Calculated properties

Crystal	Space group	System	Method	Remark	Result
hexagonal RuMo	P-6m2	-	DFT-PBE	-	density of states within about 0.4 eV of the Fermi energy 0.971 states/eV per atom
rhombohedral GeSi<sub>13</sub>	R3m	-	DFT-r2SCAN	doubtful: the k-points may have missed a band edge, or a crossing of bands	theoretical widest gap in the density of states around E<sub>F</sub> 0.872 eV; theoretical HOMO-LUMO gap 0.872 eV
rock-salt CaTe	Fm-3m	neutral Ca<sub>i</sub>, 32 atoms/cell	revPBE	-	total magnetization of the cell 0.028 μB; maximum site-projected spin moment 0.001 μB
monoclinic PtCoSi<sub>4</sub>	C2/m	-	PET-OMat-S (machine-learned potential)	-	atomic volume 14.5 A^3/atom